Computed values

Calculations on Pt$_2$RbS$_3$ (R$\bar{3}$m, #166) with r2SCAN meta-GGA yield a minimum platinum–sulfur bond distance d$_{min}$ of 2.34 Å and a minimum rubidium–sulfur bond distance d$_{min}$ of 3.45 Å.